Calculated properties

Task: estimate the r2SCAN+rVV10 result for the band of the symmetric Ge-H stretch of GeH3 bonded to Ge (one mode per cell) at the reacting site after the step GeH4(g) → GeH3* + H* (at the two atoms of one dimer (bare Ge and bare Ge)) on Si(001)-2×1 with all other surface sites capped by H (lateral cell size 2.4 nm²) (remark: the product may have lower forms).
Answer: mean length of the stretching bonds 1.530 Å and Cartesian force constant between the bond's two atoms (along the bond) 15.7 eV/Å²

Task: estimate the DFT (PBEsol) result for the band of the O-H stretch of weakly hydrogen-bonded OH bonded to Si (one mode per cell) at the reacting site before the step O-H* + Ru(EtCp)(dmpd) → O-Ru(EtCp)* + Hdmpd (dmpd = 2,4-dimethylpentadienyl) on α-cristobalite SiO2(101) with a single-silanol density of 4.9 nm⁻² (lateral cell size 1.6 nm²).
Answer: mean length of the stretching bonds 0.985 Å